CaCuO2 in P4/mmm
functional: MS2
cell volume per atom: 11.7 Å³/atom

CaMgLaWO6 in Cm, monoclinic
functional: hybrid DFT (HSE06)
cell volume per atom: 13.4 Å³/atom

MgLa2TiO6 in R-3
functional: DFT-LDA
calculated direct band gap: 3.431 eV

Zr5Co in P4/mmm, tetragonal
functional: hybrid DFT (HSE06)
cell volume per atom: 20.6 Å³/atom

ScAlSn in Cmcm
functional: WC
density of states within about 0.2 eV of the Fermi energy: 0.424 states/eV per atom

Ti4GaGe in P4/mmm, tetragonal
functional: DFT (r2SCAN)
ρ × λ parallel to the c axis: 49.24 10⁻¹⁶ Ω m²

ordered LiIn0.5Al0.5Se0.5S1.5 in P1, triclinic, -0.8% biaxial strain in the (001) plane
functional: DFT (r2SCAN)
cell volume per atom: 21.9 Å³/atom

Sc2ZnTiO6 in R-3, rhombohedral
functional: B1WC
calculated E_gap: 4.58 eV